When Si on C's site next to interstitial O in 4H-SiC [P63mc] (4H polytype, charge 0, C1 symmetry, local vibrational mode: the 3rd highest of 3 found about its light atoms, an asymmetric Si-Si-Si stretch, in a phonon gap) is calculated with r²SCAN (remark: its lab check passed, but had no case like this; the structure changed as it relaxed), the harmonic wavenumber shift Δν on substituting ¹⁸O for ¹⁶O at the defect's oxygen site is -3.9 1/cm and the harmonic vibrational frequency shift on substituting ³⁰Si for the defect's ²⁸Si is -7.2 1/cm.
When interstitial F in zinc-blende SiGe [F-43m] (an ordered alloy, charge -1, C3v symmetry, local vibrational mode: the highest of 3, mainly a stretch of Si-F, in a phonon gap) is calculated with r²SCAN (remark: its lab check passed, but had no case like this; the cell may be too small; may depend on the cell's size and k-points), the Δω_harm (²⁸Si→³⁰Si, one Si at 1.85 Å from defect F) is -3.1 1/cm.